Simulation summary

rhombohedral BrF2K (space group R-3m) by r²SCAN → electrons per atom (filled shells, K 3p) 6.0, band centre from the valence band top (filled shells, K 3p) -11.20 eV, electrons per atom (filled shells, Br 4p) 4.6, band centre from the valence band top (filled shells, Br 4p) -1.46 eV, electrons per atom (filled shells, F 2p) 5.5, band centre from the valence band top (filled shells, F 2p) -3.24 eV
PdAgAu2 (space group P4/mmm) by r²SCAN → electrons per atom (filled shells, Pd 4d) 9.5, band centre from the Fermi level (filled shells, Pd 4d) -2.04 eV, electrons per atom (filled shells, Ag 4d) 9.9, band centre from the Fermi level (filled shells, Ag 4d) -4.37 eV, electrons per atom (filled shells, Au 5d) 9.8, band centre from the Fermi level (filled shells, Au 5d) -4.12 eV
rhombohedral strontium rhodium americium oxide (Sr3RhAmO6) (space group R-3c) by r²SCAN → electrons per atom (filled shells, Rh 4d) 7.3, band centre from the valence band top (filled shells, Rh 4d) -3.43 eV, electrons per atom (filled shells, Am 6d) 1.3, band centre from the valence band top (filled shells, Am 6d) -4.28 eV, electrons per atom (filled shells, Am 5f) 6.3, band centre from the valence band top (filled shells, Am 5f) -0.64 eV
WMoTe2Se2 (space group P3m1) by r²SCAN+rVV10 → electrons per atom (filled shells, W 5d) 5.1, band centre from the valence band top (filled shells, W 5d) -2.91 eV, electrons per atom (filled shells, Mo 4d) 5.3, band centre from the valence band top (filled shells, Mo 4d) -2.82 eV, electrons per atom (filled shells, Te 5s) 1.8, band centre from the valence band top (filled shells, Te 5s) -11.39 eV
orthorhombic Mn3Ru4Ga intermetallic (space group Pmmm) by r²SCAN → electrons per atom (filled shells, Ga 4p) 2.3, band centre from the Fermi level (filled shells, Ga 4p) -3.71 eV
monoclinic Ag2In2Ga intermetallic (space group C2/m) by r²SCAN → electrons per atom (filled shells, Ga 4s) 1.3, band centre from the Fermi level (filled shells, Ga 4s) -6.22 eV, electrons per atom (filled shells, Ga 4p) 2.2, band centre from the Fermi level (filled shells, Ga 4p) -3.73 eV
tetragonal yttrium manganese cobalt germanide (YMnCoGe2) (space group I-4m2) by r²SCAN → electrons per atom (filled shells, Ge 4s) 1.4, band centre from the Fermi level (filled shells, Ge 4s) -9.50 eV, electrons per atom (filled shells, Ge 4p) 3.2, band centre from the Fermi level (filled shells, Ge 4p) -3.52 eV
rhombohedral Mn3O24P6V (space group R3) by r²SCAN+U → electrons per atom (filled shells, O 2p) 4.9, band centre from the Fermi level (filled shells, O 2p) -2.95 eV
monoclinic manganese bismuth selenide (Mn3Bi2Se2) (space group C2/m) by r²SCAN → electrons per atom (filled shells, Se 4p) 4.7, band centre from the Fermi level (filled shells, Se 4p) -3.84 eV
tetragonal scandium hafnium tantalum oxide (ScHfTaO6) (space group P42nm) by r²SCAN → electrons per atom (filled shells, O 2p) 4.9, band centre from the valence band top (filled shells, O 2p) -2.48 eV
tetragonal BaScGa2 intermetallic (space group P4/mmm) by r²SCAN → electrons per atom (filled shells, Ba 5p) 5.9, band centre from the Fermi level (filled shells, Ba 5p) -14.12 eV, electrons per atom (filled shells, Sc 3d) 1.8, band centre from the Fermi level (filled shells, Sc 3d) -1.77 eV, electrons per atom (filled shells, Ga 4s) 1.4, band centre from the Fermi level (filled shells, Ga 4s) -5.98 eV
C9H14ClN3O3 (space group P21) by r²SCAN+rVV10 → electrons per atom (filled shells, C 2p) 2.5, band centre from the valence band top (filled shells, C 2p) -5.17 eV, electrons per atom (filled shells, H 1s) 0.6, band centre from the valence band top (filled shells, H 1s) -5.57 eV, electrons per atom (filled shells, O 2p) 4.6, band centre from the valence band top (filled shells, O 2p) -3.39 eV